Relaxed structures from a DFT study of the gas-phase ligand exchange NbBr5 + BCl3 → NbBr4Cl + BBrCl2

They can include metastable forms and fragments. Learned potentials proposed many of the starting structures.

An intermediate (1 B, 5 Br, 3 Cl and 1 Nb atoms, singlet), relaxed in ωB97X-D3(BJ):
10
pbc="F F F"
Nb 1.352 -0.367 -0.086
Br 1.587 2.052 0.016
Br 0.485 -2.643 -0.125
Br -0.59 0.031 1.708
Br 2.976 -0.8 1.598
Br 2.5 -0.578 -2.17
Cl -0.803 0.181 -1.415
B -1.92 0.516 0.115
Cl -2.315 2.247 0.218
Cl -3.272 -0.639 0.142
